crystal  case  method  remark  result
α-cristobalite SiO2(101) slab with 4.9 single Si–OH groups per square nanometer of surface  reaction O-H* + SiMe(OMe)3 + H2O → O-SiMe(OMe)2* + MeOH + H2O (first ligand exchange), lateral cell size 1.63 nm²  r2SCAN+rVV10  so low a frequency is only rough  lower bound for the imaginary frequency ν‡ at the saddle point 156 1/cm
Nb cluster with 6 atoms on Ti(0001)  prior to any reaction with the substrate  RPBE  the same calculation in r2SCAN+rVV10 missed its lab check; the slab's magnetism may be an artefact  heaped or upright minus flat-lying energy difference -0.23 eV